Computed values

| Crystal | Symmetry | System | Functional | Remark | Result |
|---|---|---|---|---|---|
| monoclinic HfO2 | P21/c | C on O's site next to Ta on Hf's site, charge +2, spin 1/2, on the O site with 3 Hf at a mean 2.08 Å, about C1 symmetry, nucleus: Ta with 6 O at 1.98 to 2.19 Å and 1 C at 2.05 Å, part of the defect, 2.05 Å from the atom with the most spin | r2SCAN on HSE06 geometries | - | spin-up minus spin-down electron count in the atom's Voronoi cell 0.046 electrons |
| zinc blende GaP | F-43m | (H$_{\mathrm{i}}$–H$_{\mathrm{i}}$) defect complex, charge 0, D2d symmetry, local vibrational mode: the 2nd highest of 3, mainly a rattling of the whole H2 molecule, 2-fold degenerate | r²SCAN | - | Δω$_{harm}$ (H → D at both defect H atoms) -230.1 cm⁻¹; ratio of harmonic wavenumbers before and after replacing both H atoms in the defect with deuterium 1.400 |
| extra O atom at an interstitial site near the amorphous HfO$_2$/amorphous InGaZnO$_4$ interface | - | 1.6 Å into the amorphous InGaZnO4 from interface 1, bonded to 1 In + 1 O + 1 Zn at charge 0, bonded to 1 Hf + 1 In + 1 Zn at charge -2 | HSE | one site in one model; the glass itself may hold the carrier; includes a wider rearrangement of the stack; not converged with the cell's size; this method missed its lab check | 0/-2 trap level above the valence band edge of amorphous InGaZnO$_4$ 1.85 eV; (0/-2) charge transition level below the CBM of amorphous InGaZnO$_4$ 0.77 eV; 0/-2 trap level above the valence band edge of amorphous HfO$_2$ 1.59 eV; (0/-2) charge transition level below the CBM of amorphous HfO$_2$ 3.96 eV |
| HfO$_2$ (polar orthorhombic Pca2₁) doped with Sc on 12.5% of the cation sublattice and charge-balanced by vacancies on 3.12% of O sites | - | (001) film at 0% biaxial strain, one quasi-random Hf28Sc4O62 cell | r2SCAN+rVV10 | - | V/N$_{cation}$ 33.08 Å³; mean displacement of the anions along the polar axis from the cubic fluorite positions 0.243 Å; σ$_∥$ (mean in-plane stress, tensile positive) 0.0 GPa |
| I-covered Rh(111) at a coverage of 8.0 I atoms/nm², starting from the clean surface | - | 0.75 nm² cell | r2SCAN+rVV10 | r2SCAN+rVV10's magnetism here may be an artefact | broken back-bond count per simulation cell 0 |
| rhombohedral LaAlO3 | R-3c | vacancy of Al, net spin 1 μB at charge -2 and 0 μB at charge -3 | HISS | one charge is never the lowest (negative U); from an extrapolated curve; such barriers missed their lab check, and real ones can be far lower | nonradiative electron capture barrier in the Marcus approximation, charge state -2 before capture 1.95 eV; height of the crossing point above the initial-state minimum in the configuration coordinate diagram, hole capture at q = -3 0.00 eV; Marcus activation energy for hole capture by the defect in charge state -3 0.00 eV |
| equilibrium between [Sr(H$_3$SiO$_4$)(H$_2$O)$_6$]⁺ + H$_2$O and [Sr(H$_3$SiO$_4$)(OH)(H$_2$O)$_6$] + H⁺ in water | - | ligand, in any protonation state: silicate | ωB97M-V/C-PCM//B3LYP-D4 with no outer waters and a literature proton hydration energy | the same calculation in ωB97M-V/SMD missed its lab check | pK_a at 25 °C 14.8 |
| bare, unpassivated (001) surface of the C54 polymorph of TiSi$_2$ | - | N atom (bonded to H, C and Si) of intact adsorbed SiH2(NHtBu)2, coverage 0.64 per nm² | PBEsol ΔSCF on r2SCAN+rVV10 geometries | its lab check passed, but had no case like this; the thin slab distorts; the surface is metastable, as it has a lower form; at best metastable, as a reacted form is lower | N 1s core-level binding energy (CLBE, Fermi-level reference, aligned to one measured peak) 398.65 eV |
| a-Si$_2$N$_2$O slab carrying 1.7 NH$_2$, 3.4 OH and 3.4 NH per nm² of surface | - | etch step (*N)(*O)2SiF + H2O(g) → (*N)(*O)SiF(OH) + *OH (H2O breaking the Si-O back bond), at the Si that starts bonded to F at 1.59, O at 1.62, O at 1.62 and N at 1.70 Å, whose 1.62 Å bond breaks, 1.18 nm² cell | HSE06-D3(BJ)//r2SCAN+rVV10 | one patch of a glass that a learned potential made; one site of one small amorphous model; the surface is metastable, as it has a lower form | theoretical thin-slab bandgap (before the etch step, surface states included) 5.28 eV; highest occupied level of the slab relative to the vacuum level before reaction -6.67 eV; slab conduction band minimum (CBM) including surface states, relative to vacuum, before reaction -1.39 eV |
| exit-channel complex of the protolysis WCl$_4$F(g) + HF(g) → WCl$_3$F$_2$(g) + HCl(g) | - | doublet | PW6B95-D3(BJ)//ωB97X-D3(BJ) | not checked against measurements; strong spin-orbit coupling is left out | H$_{rel}$ (298 K, separated reactants as zero) -46.0 kJ mol⁻¹ |
| NiSi$_2$ | Fm-3m | Co$_{\mathrm{Ni}}$ defect | r²SCAN | - | net Bader charge of cobalt -1.01 e; μ(Co) 0 Bohr magnetons; nearest Co–Si separation 2.31 Å |
| Ti on Si's site near the interface of SiO2 on the polar faces of 4H-SiC | - | 1.3 Å into the amorphous SiO2 from interface 2, the C face, (000-1), of 4H-SiC against SiO2, at a site bonded to 1 C + 3 O, Fermi level at the VBM of 4H-SiC, against hcp Ti and Si | HISS | one site in one model; a hybrid's energy for a metal is a doubtful reference; not checked against measurements | E$_{form}$(q = 0) 0.49 eV; E$_{form}$(q = -1) 4.11 eV |
| IrO$_2$ | P4$_2$/mnm | P$_{\mathrm{i}}$ defect, most stable site, P next to 3 O, host Ir displaced off the lattice sites | r²SCAN | - | smallest ħω of the three localized P modes in a rigid host lattice 75 meV; intermediate ħω of the three localized P modes in a rigid host lattice 81 meV; highest vibrational mode energy ħω of P (host atoms fixed) 82 meV |
| bare Cu$_2$O(111) surface | - | C atom (bonded to 3 H and C; one of 2 alike) of intact adsorbed iPrOH, coverage 0.81 per nm² | r2SCAN ΔSCF on r2SCAN+rVV10 geometries | not checked against measurements; another termination may be more stable; the surface is metastable, as it has a lower form; includes a rearrangement of the slab | C 1s chemical shift with respect to C bonded to 3 H and C in isopropyl alcohol vapor, averaged over 2 atoms -0.36 eV; initial-state part of the C 1s shift (relative to C bonded to 3 H and C in gaseous iPrOH, a mean over 2 such atoms) 1.23 eV; final-state (screening) part of the C 1s shift (relative to C bonded to 3 H and C in gaseous iPrOH, a mean over 2 such atoms) -1.59 eV |
| Cl-covered Ru(10-10) at a coverage of 17.4 Cl atoms/nm², starting from the clean surface | - | reaction 1/2 Cl2(g) → Cl(surface), 0.92 nm² cell | rev-vdW-DF2//r2SCAN+rVV10 | r2SCAN+rVV10 missed its lab check; a rebuilt layer, which a real surface needn't reach; its electronic state is in doubt; r2SCAN+rVV10's magnetism here may be an artefact | cumulative average reaction energy up to this coverage, starting from zero -1.37 eV; average reaction energy from 13.1 per nm² to this coverage -0.38 eV |
| hexagonal BN | - | (Be$_{\mathrm{B}}$–C$_{\mathrm{B}}$) defect complex, at the measured lattice, charge 0, Cs symmetry | GGA-PBEsol | - | smallest bond length r(C–N) at the defect centre 1.327 Å |